Simulation summary

At the r²SCAN level, CaYIr$_{6}$B$_{4}$ (No. 47) shows a hydrostatic bulk modulus of 252 GPa.